Computed values

We ran BEEF-vdW on a neutral Pt-on-Rh antisite in tetragonal YScRhPt (P4mm, #99) (32-site supercell, all Δμ = 0 relative to the elemental phases) (remark: doubtful: it includes the strain energy of another functional's geometry) and found that its formation energy is -0.43 eV.

When a neutral Se-on-Ge antisite (site 6 of 6) in Ge6SSe4Te (P3m1) (48-atom cell, from the pure elements) is calculated with HSE06 (remark: doubtful: it includes the strain energy of another functional's geometry), the formation energy is 2.16 eV.

We ran PBEsol+D3 on a neutral vacancy on the Sn sublattice in orthorhombic Ag2SnSiTe4 (Fmm2, #42) (32-site supercell, all Δμ = 0 relative to the elemental phases) (remark: doubtful: it includes the strain energy of another functional's geometry) and found that its formation energy is 1.31 eV.

We ran HSE06 on a neutral Zr self-interstitial in trigonal ordered Hf0.5Zr1.5N (P-3m1, #164) (36-site supercell, all Δμ = 0 relative to the elemental phases) (remark: doubtful: it includes the strain energy of another functional's geometry) and found that its formation energy is 6.04 eV.